Simulation summary

Within r²SCAN, TiPd6Zn5 (space group #10) is found to have a heat of formation of -0.59 eV per atom. Within r2SCAN+rVV10 shifted to the HSE06 gap, C4H8O2 (space group #2) is found to have a refractive index at 589 nm in a direction 3° from the b axis of 1.48, a refractive index at 31° from [001] at a wavelength of 589 nm of 1.57 and a RI at 589 nm (vibration direction 31° from a) of 1.58.